Simulation summary

Compound, Case, Functional, Remark, Result
(11-20)-plane 180° domain wall of wz-BN, the armchair inversion boundary, HSE06 on r2SCAN+rVV10 geometries, not checked against measurements; small changes of the gap are unreliable, "computed band gap (of a single domain, on the supercell's k-mesh) 6.50 eV; computed band gap (with the walls, on the supercell's k-mesh) 6.48 eV; valence band edge relative to a single domain's -0.03 eV; conduction band edge relative to a single domain's -0.05 eV"
"amorphous multicomponent oxide with In, Ga and Zn cations in a mole ratio of 1:3:2", "O atom (bonded to 2 Ga and 1 Zn; 3.37 Å from the defect) at an O vacancy holding one H (charge -1; as H on metal; the missing O was bonded to 1 In, 1 Ga and 2 Zn; nearest metals Ga at 1.5 Å, Zn at 1.9 Å, Zn at 2.6 Å, In at 2.7 Å and Ga at 3.6 Å)", LAK on r2SCAN geometries, "such values missed their lab check; a learned potential made the glass; it may ionize in a larger cell; metals trap two of the electrons, and in HSE06 such forms are almost never as stable as charge +1", quadrupole coupling C_Q of ¹⁷O 5.34 MHz
amorphous In-Ga-Zn oxide (In:Ga:Zn = 4:1:1), "Ga atom (bonded to 4 O; to 5 O without the defect; 3.01 Å from the defect) at interstitial H (charge -1; as H on metal; nearest metals In at 1.8 Å, In at 2.1 Å, Zn at 2.2 Å, Zn at 2.8 Å and Ga at 3.0 Å)", LAK on r2SCAN geometries, such values missed their lab check; a learned potential made the glass; the structure isn't a minimum in HSE06; usually not the lowest form at this charge, quadrupole coupling C_Q of ⁷¹Ga 24.4 MHz
Al(acac) adsorbed on Al/Sc-terminated Al3Sc(111), acac: acetylacetonate, RPBE//rev-vdW-DF2, the same calculation in rev-vdW-DF2 missed its lab check, "formation energy (against Al(s), CH4(g), H2O(g) and H2(g)) 4.70 eV"